Crystal	Space group	System	Method	Remark	Result
Fr4HfTe4	I-42m	(110) surface, 5.5 Å film	r2SCAN	-	ionization energy 3.79 eV
WTa2B2 (1 0 0)	P4/mbm	18.2 Å thin film	HSE06	-	work function φ 4.27 eV
SrMgPd4Sn2	R-3m	(11-20) surface, 6.8 Å film	rev-vdW-DF2	doubtful	near-Fermi-level density of states (DOS, window half-width ≈ 0.2 eV) 0.473 states/eV per atom
CoAuO2 (11-20)	R-3m	10.0 Å thin film	r2SCAN+rVV10	-	magnetic moment per atom 0.28 μB/atom
ScPoBr	Pmmn	neutral vacant bromine site, supercell size: 24 atoms	r2SCAN+D3(BJ)	-	calculated max. energy gap near E_F 0.587 eV; calculated highest occupied to lowest unoccupied eigenvalue gap 0.000 eV
SnPt3SeS7	Cm	gold replacing platinum (site 3 of 3), Au doping level: 8.33%	rVV10	-	total spin magnetic moment of the cell 0.999 Bohr magnetons; largest atomic spin magnetic moment 0.192 Bohr magnetons
Ni2W3N	P4132	neutral vacant nickel site, vs. pure elements, 24 atoms/cell	PBEsol	-	defect formation enthalpy ΔH_f 2.87 eV
Al2NiRh	Fm-3m	-	PET-OMat-S (machine-learned potential)	-	bulk modulus 171 GPa
NaO2Cl	C2/c	bromine replacing chlorine, 1 of 6 replaced	HSE06	-	calculated max. energy gap near E_F 4.085 eV; calculated highest occupied to lowest unoccupied eigenvalue gap 4.085 eV
Ge2SnTe4	P-1	antimony replacing germanium, 1 of 10 replaced	HSE06	-	near-Fermi-level density of states (DOS, window half-width ≈ 0.4 eV) 0.321 states/eV per atom
TlCNS (0 1 0)	Pbcm	16.7 Å thin film	r2SCAN	-	electron affinity (EA) 3.44 eV
K2OsBr6 (potassium hexabromoosmate(IV))	C2/m	(0 0 1) surface plane, 5.9 Å thin film	HSE12	-	largest atomic spin magnetic moment 1.522 Bohr magnetons
Sn4Ti6Y (10-11)	R-3m	14.5 Å thin film	HSE03	-	near-Fermi-level density of states (DOS, window half-width ≈ 0.2 eV) 0.829 states/eV per atom
GaIn5P4Sb2	C222	neutral antimony-on-phosphorus antisite, vs. pure elements, 24 atoms/cell	MACE-MPA-0 (machine-learned potential)	-	defect formation enthalpy ΔH_f 0.36 eV
FeTa4P	P4/mcc	platinum replacing iron, 1 of 4 replaced	r2SCAN	-	lattice constant a 6.122 angstrom; lattice parameter c 5.069 angstrom; avg. dopant–NN distance (10 neighbors) 2.630 angstrom; lattice volume change on a per-atom basis 1.551 %
CaSrSi (1 1 0)	F-43m	12.9 Å thin film	vdW-DF-C09	doubtful: it includes the strain energy of another functional's geometry	specific surface energy 0.87 J/m2
Sc2As	P4/nmm	-	MACE-MPA-0 (machine-learned potential)	without LO-TO splitting	highest phonon wavenumber at q = 0 (without LO–TO splitting) 280 cm-1
ZnSnSeTe	-	2D sheet	PBEsol	doubtful	electron affinity (EA) 4.68 eV
AlAgZr (10-10)	P-62m	5.9 Å thin film	r2SCAN	-	⟨d_NN⟩ 2.658 angstrom; separation of the film's two opposite outermost atomic planes 4.153 angstrom; closest atom–atom distance 2.587 angstrom
Cu2AgNi (11-20)	R-3m	7.9 Å thin film	PBEsol	-	⟨d_NN⟩ 2.438 angstrom; separation of the film's two opposite outermost atomic planes 7.109 angstrom; closest atom–atom distance 2.293 angstrom
Y3NiIn5	P-62m	-	r2SCAN	-	V/N 23.5 Å³/atom
Ga2Ti3O	P4132	mercury replacing gallium, 1 of 8 replaced	PBEsol	-	ΔE_sub 0.99 eV
TiHfSr2O6	C2/m	indium replacing titanium, 1 of 4 replaced	r2SCAN	-	ΔE_sub 7.45 eV
Sc2MgGe2 (1 0 1)	P4/mbm	12.0 Å thin film	LDA	-	work function φ 3.60 eV
Cr2Ti3Si3	P63/mcm	niobium replacing titanium, 1 of 12 replaced	r2SCAN	-	lattice constant a 7.209 angstrom; lattice parameter c 4.811 angstrom; avg. dopant–NN distance (15 neighbors) 2.890 angstrom; lattice volume change on a per-atom basis 0.389 %
SrMn2F6	P-31m	(10-11) surface, 3.5 Å film	HSE06	-	specific surface energy 0.42 J/m2
GaZn2Nb	P4/mmm	neutral vacant niobium site, vs. pure elements, 32 atoms/cell	r2SCAN+SOC	-	defect formation enthalpy ΔH_f 1.64 eV
Zn3CdSe2Te2 (0 1 0)	Cm	4.2 Å thin film	HISS	-	electron affinity (EA) 2.90 eV
ordered Zr0.75Ti0.25S2	R-3m	-	HSE06+D3	-	V/N 22.8 Å³/atom
delafossite CuYO2	R-3m	indium replacing copper, 1 of 13 replaced	PBEsol	-	ΔE_sub 0.40 eV
BiCuBa	P63/mmc	neutral vacant barium site, vs. pure elements, 24 atoms/cell	r2SCAN	-	defect formation enthalpy ΔH_f 3.70 eV
Zr3MgN4 (1 0 0)	I4/mmm	11.3 Å thin film	PBEsol	-	work function φ 2.35 eV